Calculated properties

Crystal, System, Method, Effective coordination of N atoms, Average bond length of N [Å]
"vacancy-compensated N-doped tetragonal Hf₀.₅Zr₀.₅O₂ (P42/nmc), with N on 3.12% of anion sites and vacancies on 1.56% of O sites", "in-plane lattice fixed to the polar phase's (001) plane at -2% biaxial strain, most stable orientation of this phase, one Hf₁₆Zr₁₆O₆₁N₂ special quasirandom structure", r2SCAN+rVV10, 3.9, 2.146